Simulation summary

the entrance-channel complex of the gas-phase MoO<sub>2</sub>Br<sub>2</sub> + Si(NH<sub>2</sub>)(OSiH<sub>3</sub>)<sub>3</sub> → MoO<sub>2</sub>(NH<sub>2</sub>)Br + SiBr(OSiH<sub>3</sub>)<sub>3</sub> reaction (singlet; second reactant: a molecular model of an amino group on oxide; surface modeled: silicon oxynitride) was studied in ωB97X-D3(BJ), where its r_Si–Br (bond formed during the reaction) equals 3.49 Å and its Si-Br Mayer bond order (bond formed by the reaction) equals 0.02.